DFT results

At the optB88-vdW//r²SCAN+rVV10 level, the reaction O-H* + SiMe3Cl → O-SiMe3* + HCl (SiMe3Cl = chlorotrimethylsilane) on methylated amorphous SiO2 with 2.8 Si-CH3/nm² and 1.4 OH/nm² (model of SiOCH) (1.45 nm² supercell) (remark: r2SCAN+rVV10 missed its lab check on barriers; one patch of a glass that a learned potential made; the slab may have a lower form) shows an activation energy Ea referenced to the adsorbed state of 1.37 eV and a transition-state energy referenced to the reactants at infinite separation of 0.58 eV.
At the r²SCAN+rVV10 level, the etch step (*Si)SiF3 + H2O(g) → *SiH + SiF3(OH)(g) (H2O breaking the last Si-Si back bond; once the site has reacted with 2 HF) on (111) surface of silicon with one H atop every top-layer Si atom (1.15 nm² surface cell) (remark: this method missed its lab check on barriers; a lower path may exist) shows an activation energy Ea, referenced to the adsorbed state of 1.56 eV, an energy of the TS referenced to the separated reactants of 1.34 eV and a reverse barrier height referenced to the adsorbed products of 3.08 eV.